Calculated properties

| Crystal | Space group | System | Method | Result |
|---|---|---|---|---|
| Lu₃PbC | Pm3̄m, cubic | - | LAK | density of states N(E) averaged over approximately EF ± 0.2 eV 0.432 states/eV per atom |
| Sc₄Bi₂PSe | P4/mmm, tetragonal | - | PET-OMat-S (machine-learned potential) | volume 23.7 Å^3/atom |
| Xe | Im-3m | - | r²SCAN+D3(BJ) | effective mass of electrons 0.41 m_e |
| C₅H₄N₂O₃Se₂ | P1̄, triclinic | - | rVV10 | formation enthalpy -0.37 eV atom⁻¹ |
| YS | Fm3̄m, cubic | in the LaS lattice | PBEsol | mean nearest-neighbour distance 2.902 angstrom; ⟨d⟩ from the Y site to its 6 NNs 2.902 angstrom |
| TaAl₂O₄ | Imma, orthorhombic | - | SevenNet-0 (machine-learned potential) | volume 10.6 Å^3/atom |
| CdHg₄SeTe₄ | Imm2, orthorhombic | - | optPBE-vdW | theoretical energy gap 0.00 eV |
| Sc2Cu2Al | P4/mbm | on the lattice of Sc2Cu2In | r2SCAN | power reflection coefficient at 589 nm 57.51 %; n at 589 nm 2.728; imaginary refractive index (589 nm) 3.432; n at 193 nm 1.309; imaginary refractive index (193 nm) 2.194 |